Task: estimate the WC result for Sr3OS2 (space group P-3m1).
Answer: conduction-band effective mass 0.44 m_e

Q: What does PBEsol give for Cd2MgCaSe4 (space group P2/m)?
A: The conduction-band effective mass is 0.22 m_e.

Q: What does PBEsol give for LiTaIrIn (space group F-43m)?
A: The conduction-band effective mass is 0.42 m_e.

Task: estimate the HSE06 result for SrCa2Sb2 (space group P-3m1).
Answer: conduction-band effective mass 0.52 m_e

Q: What does LDA give for K2LiP (space group R3m)?
A: The conduction-band effective mass is 0.19 m_e.

Q: What does WC give for magnesium titanate (MgTiO3) (space group Cmc21) (remark: doubtful)?
A: The conduction-band effective mass is 2.04 m_e.

Task: estimate the AM05 result for BaLaNaS3 (space group Cmcm).
Answer: conduction-band effective mass 0.64 m_e

Task: estimate the PBEsol result for LiLuS2 (space group P-3m1).
Answer: conduction-band effective mass 0.50 m_e

Q: What does r2SCAN give for SiGe5P8 (space group Cc)?
A: The conduction-band effective mass is 0.66 m_e.

Task: estimate the PBEsol result for MgTiN2 (space group Pmmn) (remark: doubtful).
Answer: conduction-band effective mass 0.33 m_e

Task: estimate the r2SCAN result for Sn2Pb2SSe3 (space group R3m) (remark: doubtful: the gap is so narrow that the bands may be inverted).
Answer: conduction-band effective mass 0.25 m_e

Q: What does HSE06 give for SrRuHgH6 (space group R3m) (remark: doubtful)?
A: The conduction-band effective mass is 1.85 m_e.

Task: estimate the GLLB-SC result for ZrSiC2 (space group P63mc).
Answer: conduction-band effective mass 0.32 m_e

Q: What does WC give for CsRbPtH2 (space group R3m)?
A: The conduction-band effective mass is 0.70 m_e.

Task: estimate the PBEsol result for CsCuS (space group Cmcm).
Answer: conduction-band effective mass 0.35 m_e

Q: What does LDA give for AlB2P2Sb (space group P3m1)?
A: The conduction-band effective mass is 0.34 m_e.

Task: estimate the PBEsol result for Ca3S2Te (space group P-3m1).
Answer: conduction-band effective mass 0.37 m_e

Task: estimate the PBEsol result for calcium trisulfide (CaS3) (space group Aea2).
Answer: conduction-band effective mass 0.62 m_e

Q: What does PBEsol give for CsRbLi2Br3Cl (space group Amm2)?
A: The conduction-band effective mass is 0.38 m_e.

Task: estimate the r2SCAN result for Ba2HfPdO6 (space group Fm-3m) (remark: doubtful).
Answer: conduction-band effective mass 0.42 m_e

Task: estimate the r2SCAN result for SrGaSb (space group P3m1).
Answer: conduction-band effective mass 0.28 m_e

Q: What does LDA give for magnesium tin nitride (MgSnN2) (space group I-42d)?
A: The conduction-band effective mass is 0.14 m_e.

Task: estimate the LDA result for B3N2P (space group I-4m2).
Answer: conduction-band effective mass 0.41 m_e

Task: estimate the PBEsol result for Cs6B2S5O (space group Pm).
Answer: conduction-band effective mass 0.64 m_e